{"compound": "tetragonal ScNi₂Pd", "space_group": "P4/mmm", "method": "r2SCAN", "400–700 nm absorption cross section per volume of a sphere in water in the small-particle limit [μm²/μm³]": 10, "700–1350 nm absorption cross section per volume of a sphere in water in the small-particle limit [μm²/μm³]": 3.3}
{"compound": "tetragonal LaPdAgAl₂", "space_group": "P4/nmm", "method": "r2SCAN", "400–700 nm absorption cross section per volume of a sphere in water in the small-particle limit [μm²/μm³]": 30, "700–1350 nm absorption cross section per volume of a sphere in water in the small-particle limit [μm²/μm³]": 5.6}
{"compound": "FeNiAs", "space_group": "P4/nmm", "method": "r2SCAN", "400–700 nm absorption cross section per volume of a sphere in water in the small-particle limit [μm²/μm³]": 15, "700–1350 nm absorption cross section per volume of a sphere in water in the small-particle limit [μm²/μm³]": 6.6}
{"compound": "tetragonal Ce₂Ir₂Pb", "space_group": "P4/mbm", "method": "r2SCAN", "400–700 nm absorption cross section per volume of a sphere in water in the small-particle limit [μm²/μm³]": 11, "700–1350 nm absorption cross section per volume of a sphere in water in the small-particle limit [μm²/μm³]": 3.3}
{"compound": "tetragonal CaNiRhP₂", "space_group": "I4/mmm", "method": "r2SCAN", "400–700 nm absorption cross section per volume of a sphere in water in the small-particle limit [μm²/μm³]": 18, "700–1350 nm absorption cross section per volume of a sphere in water in the small-particle limit [μm²/μm³]": 5.3}
{"compound": "rhombohedral CaPd₄GaSn₂", "space_group": "R-3m", "method": "r2SCAN", "400–700 nm absorption cross section per volume of a sphere in water in the small-particle limit [μm²/μm³]": 29, "700–1350 nm absorption cross section per volume of a sphere in water in the small-particle limit [μm²/μm³]": 5.0}
{"compound": "tetragonal Nb₂RuB₂", "space_group": "P4/mnc", "method": "r2SCAN", "400–700 nm absorption cross section per volume of a sphere in water in the small-particle limit [μm²/μm³]": 10, "700–1350 nm absorption cross section per volume of a sphere in water in the small-particle limit [μm²/μm³]": 4.3}
{"compound": "monoclinic Sc₄Zn₂Al₅", "space_group": "P2/m", "method": "r2SCAN", "400–700 nm absorption cross section per volume of a sphere in water in the small-particle limit [μm²/μm³]": 17, "700–1350 nm absorption cross section per volume of a sphere in water in the small-particle limit [μm²/μm³]": 6.6}
{"compound": "tetragonal CuGa₂Se₄", "space_group": "P-42m", "method": "r2SCAN", "400–700 nm absorption cross section per volume of a sphere in water in the small-particle limit [μm²/μm³]": 3.7, "700–1350 nm absorption cross section per volume of a sphere in water in the small-particle limit [μm²/μm³]": 14}
{"compound": "hexagonal Sc₆RhSb₂", "space_group": "P-62m", "method": "r2SCAN", "400–700 nm absorption cross section per volume of a sphere in water in the small-particle limit [μm²/μm³]": 15, "700–1350 nm absorption cross section per volume of a sphere in water in the small-particle limit [μm²/μm³]": 6.9}
{"compound": "LaNbRuGe2", "space_group": "I-4m2", "method": "r2SCAN", "400–700 nm absorption cross section per volume of a sphere in water in the small-particle limit [μm²/μm³]": 12, "700–1350 nm absorption cross section per volume of a sphere in water in the small-particle limit [μm²/μm³]": 5.1}
{"compound": "tetragonal Ca₂Pt₄Al₃Sn", "space_group": "P-4m2", "method": "r2SCAN", "400–700 nm absorption cross section per volume of a sphere in water in the small-particle limit [μm²/μm³]": 26, "700–1350 nm absorption cross section per volume of a sphere in water in the small-particle limit [μm²/μm³]": 4.5}
{"compound": "orthorhombic Cu₅Au₆As", "space_group": "Immm", "method": "r2SCAN", "400–700 nm absorption cross section per volume of a sphere in water in the small-particle limit [μm²/μm³]": 20, "700–1350 nm absorption cross section per volume of a sphere in water in the small-particle limit [μm²/μm³]": 3.2}
{"compound": "cubic CaPd₄Si₁₂", "space_group": "Im-3", "method": "r2SCAN", "400–700 nm absorption cross section per volume of a sphere in water in the small-particle limit [μm²/μm³]": 13, "700–1350 nm absorption cross section per volume of a sphere in water in the small-particle limit [μm²/μm³]": 5.0}
{"compound": "Hf2MoIr", "space_group": "P4/mmm", "method": "r2SCAN", "400–700 nm absorption cross section per volume of a sphere in water in the small-particle limit [μm²/μm³]": 11, "700–1350 nm absorption cross section per volume of a sphere in water in the small-particle limit [μm²/μm³]": 5.4}
{"compound": "BaPt2Bi2", "space_group": "I4/mmm", "method": "r2SCAN+rVV10", "400–700 nm absorption cross section per volume of a sphere in water in the small-particle limit [μm²/μm³]": 26, "700–1350 nm absorption cross section per volume of a sphere in water in the small-particle limit [μm²/μm³]": 5.7}
{"compound": "Co4Si", "space_group": "I4/m", "method": "r2SCAN", "400–700 nm absorption cross section per volume of a sphere in water in the small-particle limit [μm²/μm³]": 18, "700–1350 nm absorption cross section per volume of a sphere in water in the small-particle limit [μm²/μm³]": 4.4}
{"compound": "tetragonal Sc₅RuCu₄", "space_group": "P4/mmm", "method": "r2SCAN", "400–700 nm absorption cross section per volume of a sphere in water in the small-particle limit [μm²/μm³]": 22, "700–1350 nm absorption cross section per volume of a sphere in water in the small-particle limit [μm²/μm³]": 8.9}
{"compound": "hexagonal Ca₂LaZn₆", "space_group": "P6/mmm", "method": "r2SCAN", "400–700 nm absorption cross section per volume of a sphere in water in the small-particle limit [μm²/μm³]": 34, "700–1350 nm absorption cross section per volume of a sphere in water in the small-particle limit [μm²/μm³]": 3.5}
{"compound": "orthorhombic Au₄Zn₂In", "space_group": "Cmcm", "method": "r2SCAN", "400–700 nm absorption cross section per volume of a sphere in water in the small-particle limit [μm²/μm³]": 13, "700–1350 nm absorption cross section per volume of a sphere in water in the small-particle limit [μm²/μm³]": 2.5}
{"compound": "hexagonal Ti₆BSe₂", "space_group": "P-62m", "method": "r2SCAN", "400–700 nm absorption cross section per volume of a sphere in water in the small-particle limit [μm²/μm³]": 14, "700–1350 nm absorption cross section per volume of a sphere in water in the small-particle limit [μm²/μm³]": 3.9}
{"compound": "tetragonal DyMn₁₂", "space_group": "I-4m2", "method": "r2SCAN", "400–700 nm absorption cross section per volume of a sphere in water in the small-particle limit [μm²/μm³]": 14, "700–1350 nm absorption cross section per volume of a sphere in water in the small-particle limit [μm²/μm³]": 4.7}
{"compound": "monoclinic TiMoS₃", "space_group": "P2₁/m", "method": "r2SCAN", "400–700 nm absorption cross section per volume of a sphere in water in the small-particle limit [μm²/μm³]": 12, "700–1350 nm absorption cross section per volume of a sphere in water in the small-particle limit [μm²/μm³]": 8.8}
{"compound": "LaY2Te3", "space_group": "Immm", "method": "r2SCAN+rVV10", "400–700 nm absorption cross section per volume of a sphere in water in the small-particle limit [μm²/μm³]": 25, "700–1350 nm absorption cross section per volume of a sphere in water in the small-particle limit [μm²/μm³]": 18}